First-principles data

Calculations on a (0001) slab of beta-Si3N4 (5.9 Å film) with DFT-PBEsol yield an E_surf of 2.90 J m⁻². Measurements on Si3N4 (phase not stated) find a mean surface energy of 1.8 J/m² (clean powder surface).

Calculations on a (001) slab of rutile RuO2 (6.2 Å film) with DFT-PBE (remark: doubtful: it includes the strain energy of another functional's geometry) yield an E_surf of 1.71 J m⁻².

Calculations on a neutral Zn vacancy in MgCd2ZnO4 (space group P3m1) (32-atom cell) with DFT-PBEsol (remark: doubtful: the moment doesn't fit the electron count, so bands are partly filled on this k-mesh) yield a computed largest energy gap near the Fermi level of 0.259 eV and a computed energy of the lowest unoccupied state relative to the highest occupied state of 0.000 eV.

Calculations on CoNiB (space group Fmmm) with DFT-PBEsol yield a mean atomic volume of 8.4 Å3/atom.

With vdW-DF, we obtain for TaSnSe4 (space group P-3m1) (remark: doubtful) a density of electronic states g(E) within roughly 0.4 eV on either side of the Fermi level of 0.550 states/eV per atom.

With DFT-r2SCAN, we obtain for ordered Hf0.25Zr0.25Ti0.5O2 (space group Cmm2) a cell parameter a of 6.674 Å, a lattice constant b of 6.687 Å and a c-axis lattice parameter of 6.204 Å.

Calculations on the (10-10) surface of wurtzite GaN (space group P63mc) (5.5 Å film) with DFT-PBE yield an E_vac − E_VBM of 5.73 eV. Experimentally, GaN (P63mc) has an ionisation energy of 7.5 eV (p-type; sum of electron affinity and band gap).

Calculations on ordered Al0.625In0.375P0.5As0.5 (space group P1) with PET-OMAD-S+D3(BJ) (machine-learned potential) yield a longitudinal acoustic velocity (polycrystalline average) of 5.336 km s⁻¹, a polycrystalline transverse sound velocity of 2.822 km s⁻¹ and an elastic Debye temperature θD of 331.5 K.

With DFT-r2SCAN, we obtain for a Ca-on-La substitution in LaAlO3 (space group Imma) (25% Ca) (remark: doubtful) a total spin moment per cell of 0.074 μ_B and a largest single-site spin moment (m_max) of 0.008 μ_B.

Calculations on YSc2Al2N5 (space group C2/m) with DFT-PBE yield a harmonic mean of the directional hole effective masses of 0.419 m_e.

Calculations on a (110) slab of tiemannite (HgSe) (8.8 Å film) with Stillinger-Weber (force field) yield an E_surf of 0.53 J m⁻².

Calculations on ordered In0.5Ga0.5S (space group R3m) with vdW-DF yield a wavenumber of the lowest-lying optical phonon at the Brillouin zone centre (negative if imaginary) of 53.32 cm⁻¹.

Calculations on a two-dimensional structure of ordered Sn0.5Ge0.5S0.25Se0.75 (space group Pm) (2 layers) with rev-vdW-DF2 (remark: doubtful) yield an E_vac − E_VBM of 4.95 eV.

Calculations on a (100) slab of CaPd2Ge2 (space group I4/mmm) (6.4 Å film) with DFT-r2SCAN yield a WF of 3.93 eV.

Calculations on a two-dimensional structure of BiTaSe4 (space group Cm) (1 layer) with DFT-PBE yield a density of electronic states g(E) within roughly 0.2 eV on either side of the Fermi level of 0.272 states/eV per atom.

With DFT-PBE, we obtain for a Ga-on-Be substitution in B2 BeCo (1 in 16) a substitutional energy of 0.43 eV.

Calculations on a neutral S vacancy in In2SeS (space group P-3m1) (32-atom cell) with PBE+D3 yield a computed largest energy gap near the Fermi level of 0.514 eV and a computed energy of the lowest unoccupied state relative to the highest occupied state of 0.514 eV.

With PBEsol+D3(BJ), we obtain for ordered In0.5Ga0.5Se0.5S0.5 (space group P3m1) (remark: doubtful: it includes the strain energy of another functional's geometry) an energy relative to the composition-weighted average of In2SeS and Ga2SeS in their P-6m2 forms of 26.91 meV atom⁻¹.

Calculations on In2Ga4As3P3 (space group Cm) with DFT-r2SCAN yield a harmonic mean of the directional hole effective masses of 0.155 m_e and an energy relative to the composition-weighted average of InGa2P3 and InGa2As3 in their Cm forms of 5.821 meV atom⁻¹.

Calculations on a neutral Sb-on-Sn antisite in SnBiSbTe4 (space group R3m) (28-atom cell, from the pure elements) with optB88-vdW (remark: doubtful: it includes the strain energy of another functional's geometry) yield a formation enthalpy of 0.95 eV.

Calculations on a (11-20) slab of AlCo (space group P-6m2) (4.1 Å film) with DFT-PBE yield a total magnetic moment per atom of 0.42 Bohr magnetons per atom.

Calculations on LiCuIn4 (space group I422) with DFT-PBE yield a mean atomic volume of 21.1 Å3/atom.

Calculations on a (11-20) slab of CaAl2PbSi (space group P3m1) (8.7 Å film) with PET-OMAD-S (machine-learned potential) yield an E_surf of 0.68 J m⁻².

With revPBE, we obtain for AgLiH4N2 (space group Fdd2) (remark: doubtful: it includes the strain energy of another functional's geometry) a formation enthalpy of -0.16 eV atom⁻¹.

Calculations on a two-dimensional structure of GeCrTe3 with DFT-HSE06 yield an E_vac − E_VBM of 5.24 eV.

With PBE0@PBE, we obtain for a two-dimensional structure of Hf2ZrSe6 (space group P-31m) (2 layers) a computed direct band gap of 2.750 eV.

With DFT (LDA), we obtain for a (11-20) slab of ordered In0.5Ga0.5P0.5Sb0.5 (space group R3m) (8.5 Å film) an E_vac − E_VBM of 5.08 eV.

Calculations on a (001) slab of GaAl2 (space group C2/c) (6.9 Å film) with DFT-PBEsol yield a WF of 4.03 eV.

With PET-OMat-S (machine-learned potential), we obtain for TiSn3S4Te3Se (space group Cm) a modulus of rigidity (Hill average) of 10.87 GPa, an E_Hill of 27.26 GPa, a Γ-point frequency of the computational cell's topmost phonon branch of 328.3 cm⁻¹ and an energy relative to the composition-weighted average of TiSn3S4Te4 and TiSn3S4Se4 in their R3m forms of -5.672 meV atom⁻¹.

Calculations on a (11-20) slab of ordered Ga0.5Al0.5P (space group R3m) (5.8 Å film) with HSE06@PBE yield a CBM depth below vacuum of 4.89 eV.

With DFT (LDA), we obtain for Zr2Al (space group I4/mcm) a density of electronic states g(E) within roughly 0.2 eV on either side of the Fermi level of 1.148 states/eV per atom.

With MACE-MPA-0 (machine-learned potential), we obtain for Ti2AlAs (space group Imm2) a wavenumber of the lowest-lying optical phonon at the Brillouin zone centre (negative if imaginary) of 87.17 cm⁻¹.